First-principles data

alpha-quartz SiO2 (P3221), Cu on Si's site, charge +1, spin 2, about C2 symmetry, nucleus: O with 1 Si at 1.65 Å and 1 Cu at 1.74 Å, 1.74 Å from the atom with the most spin, mean of 2 alike
functional: HSE06
remark: a lower, rearranged state exists
p-orbital spin population in the atom's PAW sphere: 0.402 electrons

monoclinic hafnium oxide, pair made of Sn on the Hf site and a H interstitial defect (Sn_Hf–H_i), charge 0, spin 1/2, about C1 symmetry, nucleus: O with 3 Hf at 2.12 to 2.22 Å and 1 Sn at 2.34 Å, 2.34 Å from the atom with the most spin
functional: HSE06
remark: this charge is never the stable one
p-orbital spin population in the atom's PAW sphere: 0.039 electrons